Simulation summary

Calculations on VBC (No. 187) with LDA yield a volume of 7.3 A^3/atom.